Within r2SCAN, ordered LaZr0.5Ti0.5Ir (Ibam) is found to have a compression modulus of 96 GPa. Within r2SCAN, ordered ZnSn0.5Si0.5As2 (I-42m) is found to have an average Bader charge of Zn of 0.58 e, an average Bader charge of Sn of 0.84 e, an average Bader charge of Si of 1.24 e and an average Bader charge of As of -0.81 e. Within r2SCAN, YPdCu2Ga4 (R-3m) is found to have a real part of the relative permittivity at 633 nm of 1.6 and an Im(ε) at 633 nm of 19. Within r2SCAN+rVV10, C12H22Au2Cl6F4P2 (C2/m) is found to have a calculated E_g^dir (with SOC) of 3.90 eV. Within r2SCAN, Nb5Ir (Cmmm) is found to have a calculated band gap including spin-orbit coupling of 0.00 eV. Within r2SCAN, CaYGa3O7 (Cmm2) is found to have a volume per atom of 13 A^3/atom. Within r2SCAN, ZrCu4S4 (I-42m) is found to have an elastic stiffness constant C11 of 131 GPa, an elastic stiffness constant C12 of 50.7 GPa, an elastic stiffness constant C13 of 62.1 GPa, an elastic stiffness constant C33 of 111 GPa, an elastic stiffness constant C44 of 34.1 GPa and an elastic stiffness constant C66 of 46.9 GPa. Within r2SCAN shifted to the HSE06 gap, FeBa3N3 (P63/m) is found to have a refractive index extrapolated to infinite wavelength of 3.65, an ion-clamped dielectric constant of 13.3, an index of refraction n for 589 nm light of 2.30, a birefringence in the long-wavelength limit of 0.743, a birefringence (λ = 589 nm) of 0.165 and a direct absorption edge (α = 1 μm⁻¹) of 0.46 eV.